Simulation summary

PET-OMat-S (machine-learned potential) predicts that Sr3BrCl5 (Amm2) has a formation enthalpy of -2.57 eV per atom.
HISS+SOC predicts that SrTiP2O8 (P-3) has a lowest zone-center optical phonon frequency (negative if imaginary) of 45.61 cm^-1.
MS-B86bl predicts that BaLaPt4 (F-43m) (on the lattice of CaLaPt4) has a DOS within ~0.2 eV of EF of 0.619 states/eV per atom.
DFT-PBEsol gives BeAgAuSiS4 (I-4) a frequency of the highest optical mode at Γ in the computed cell of 521.8 cm^-1.